Q: What does PET-MAD-S 1.6 (machine-learned potential) give for Ba2Cu2CS [P-6m2, no. 187]?
A: The formation energy is -0.29 eV per atom.